First-principles data

cubic ReO<sub>3</sub> / DFT (PBE) / lattice constant a 3.795 Å [experiment: a = 3.734 Å (simple cubic)]
InGa<sub>3</sub>Se<sub>2</sub>S<sub>2</sub> (space group P3m1) / PBE+D3(BJ) / lattice constant a 3.757 Å / lattice constant c 15.80 Å